Calculations on P_O in sapphire (alumina) (charge -1, atom: P with 4 Al at 2.09 to 2.16 Å, part of the defect) with HSE06 ΔSCF on r2SCAN geometries (remark: such values missed their lab check, which had only other elements) yield a P 2p core-level binding energy shift relative to substitutional P on the Al site in charge state +2 of -11.30 eV.